DFT results

Within r²SCAN, Au4ZnIn2Sn3 (space group P3m1) is found to have a crystal density of 10.52 g/cc, an energy above the convex hull of competing phases of 88 meV per atom, a crystal binding energy relative to isolated atoms of 3.08 eV per atom and a N(EF) of 0.35 per eV per atom. triclinic ordered TiGe₀.₁₂₅Si₀.₈₇₅ (space group P1̄) (compare: mixture) was studied in PBEsol, where its electronic band gap from the PBE functional revised for solids (PBEsol) equals 0.00 eV. Within r2SCAN+rVV10, cubic ThB₁₂ (space group Fm3̄m) is found to have a bulk elastic modulus of 236 GPa. Within r²SCAN, S at an interstitial site in triclinic Ni₇CoSi₈ (space group P1̄) is found to have a S-induced change in net cell magnetic moment (one atom added) of 0.00 μ_B. Within r²SCAN, ScCoGe2 (space group Pbam) is found to have a crystal density of 6.79 g/cc, an energy above the convex hull of competing phases of 6 meV per atom, a crystal binding energy relative to isolated atoms of 4.65 eV per atom and a N(EF) of 0.37 per eV per atom. Within learned potential, on a structure that it relaxed and DFT didn't, the (110) orthorhombic Y₄C₅ surface (space group Pbam) is found to have an E_ads(O) from an ML potential on its own relaxed geometry without DFT relaxation of -3.44 eV. Within r²SCAN, the (100) monoclinic Ca₃SiO₄Cl₂ surface (space group P2₁/c) is found to have a surface energy σ of 0.56 J m⁻². Within r2SCAN with independent particles and HSE06's gap, where absorption reaches 1 per μm, orthorhombic Al₂₀Gd₁₁SbO₄₈ (space group F222) (gap: HSE06, wavelength: 589, thickness: 500) (remark: by direct transitions alone, 0.24 eV above the indirect gap) is found to have a photon energy at α = 1 × 10⁴ cm⁻¹ of 4.69 eV. Within r2SCAN+rVV10, monoclinic Hf₂Sc₂N₃ (space group C2/m) is found to have a crystal density of 8.83 g/cc, an energy above the convex hull of competing phases of 69 meV per atom, a crystal binding energy relative to isolated atoms of 7.03 eV per atom and a N(EF) of 0.27 per eV per atom. the (112̄0) hexagonal Ni₃Zr₂Si surface (space group P6₃/mmc) (no spin) was studied in PBEsol, where its surface energy σ equals 2.29 J m⁻². AuIn3O6 (space group C2/m) was studied in HSE06, where its calculated Eg equals 1.44 eV. antiperovskite AlCe₃C was studied in r²SCAN, where its largest local moment equals 0.68 μ_B, its magnetization equals 0.23 T, its modulus of the electron spin polarization P(EF) equals 39 % and its magnetic energy difference ΔE = E_other − EFM (lowest-energy other order) equals 17 meV per magnetic atom. monoclinic IrMgO₄ (space group P2/c) was studied in PBEsol, where its largest local moment equals 0.48 μ_B, its magnetization equals 0.00 T, its modulus of the electron spin polarization P(EF) equals 0.00 % and its magnetic energy difference ΔE = E_other − EFM (lowest-energy other order) equals -15 meV per magnetic atom. Within r²SCAN, the (112̄0) rhombohedral Ga₈ZnNi₆ surface (space group R3̄) (no spin) is found to have an electron work function of 4.45 eV. Within r²SCAN, hexagonal Ga₄Nb₅ (space group P6₃/mcm) is found to have a magnetization M of 0.00 μB/atom. the (110) tetragonal CoZrBC surface (space group P4/nmm) was studied in r²SCAN, where its electron work function equals 3.86 eV.